Ta2NbAsP2 [Cc] was studied in PBEsol, where its isotropic aggregate VS equals 3.364 km/s and its Debye characteristic temperature from elastic data equals 441.8 K.